Calculations on TeMoO6 (P4/mbm, tetragonal) (under 15 GPa) with GLLB-SC (remark: doubtful) yield an effective mass of electrons of 0.30 m₀.